Computed values

formula  system  theory  remark  result
fluorinated α-Al2O3 (0001) surface with an F coverage of 10.2 nm⁻²  ligand transfer F* + Al(C2H5)3 → C2H5* + AlF(C2H5)2, which hands C2H5 to a top Al atom (originally bonded to 2 O and 2 F), lateral cell area of 1.37 nm²  r²SCAN+rVV10  not checked against measurements; the starting site has a lower form  adsorption energy before reaction (negative if bound) -1.54 eV; energy of reaction between the separated reactants and the separated products -0.50 eV; ΔE_rxn (separated reactants → adsorbed products, before desorption) -1.77 eV; product desorption energy 1.27 eV
layer of SiO2 on top of Si3N4  Si atom (bonded to 4 N at 1.66 to 1.74 Å; 3.1 Å from the defect's centre; 6.8 Å into the amorphous Si3N4 from the other interface) at an N vacancy (charge -3; 4.6 Å into the amorphous Si3N4 from the interface) in a stack  HSE06  one small model of the interface; atoms move off their sites  ground-state intrinsic atomic orbital (IAO) charge on the silicon atom 1.49 e
Si0.5Ge0.5(100)-2×1 passivated with one chlorine atom per dimer atom  recoil ejection of SiCl from the surface, kick 25° from the outward normal at a random open azimuth to the group SiCl as a whole, which has 3 Si-Ge bonds to the surface and whose Si lies 2.03 Å below the highest atom, 1.22 nm² cell at 0 K  r²SCAN  -  mean Si–Ge anchoring bond length, pre-kick 2.41 Å; Si-Cl bond length within the group before the kick 2.04 Å; net charge of the group from Bader analysis before the impulse 0.29 e
unsupported 6-cation-layer (010) slab cleaved from ferroelectric o-ZrO2 (Pca21)  polar axis ∥ c, 1 O_ads (peroxide)/27 Å² on each face  PBEsol on r²SCAN+rVV10 geometries  not checked against measurements; the bare film is only metastable  adsorption energy per O atom as peroxide, relative to the bare film and O2 (negative if favorable) 0.116 eV